Compound, Functional, Remark, Result
hexagonal TaSi2(10-10) on top of cubic TiC(100), r2SCAN+rVV10, -, work of separation 2.74 J/m²; shortest distance across 1.93 Å; contact potential -0.790 eV
cubic Pd3Sn(110) on top of cubic V3Sn(110), r2SCAN+rVV10, -, work of separation 4.86 J/m²; shortest distance across 2.46 Å; contact potential 0.495 eV
P63/mmc Hf2S(0001) on R3m InSe(0001), r2SCAN+rVV10, this method failed a lab check: work of separation, work of separation 2.85 J/m²
C2/m Ti8Se3(001) on Fm-3m Cu(100), r2SCAN+rVV10, -, work of separation 2.91 J/m²; shortest distance across 2.46 Å; contact potential -0.916 eV